revTPSS run on Pb₂NbTiO₆ (No. 123) (remark: doubtful: it includes the strain energy of another functional's geometry) finished: formation energy = -2.13 eV per atom